According to PET-OMat-S (machine-learned potential), hexagonal Ni5Pd (P-62m) has a bulk modulus of 193 GPa.
At the RPA@r2SCAN level, rhombohedral CrTi3B4 (R-3m) (remark: doubtful: it includes the strain energy of another functional's geometry) shows a formation energy of -0.29 eV per atom.